ordered PdGe0.5Si0.5 (110) (P4mm) (4.8 Å thick film) was studied in PBEsol, where its surface energy γ equals 0.87 J/m^2.